Crystal, Case, Method, z(C) − z(top atoms of clean surface) [Å], Minimum C–Mo interatomic distance [Å], Bader effective charge of C [e]
subsurface C interstitial in Mo(100), "1.3 C atoms/nm², lowest-energy site within 2.15 Å below the surface", rev-vdW-DF2, -2.77, 2.01, -1.39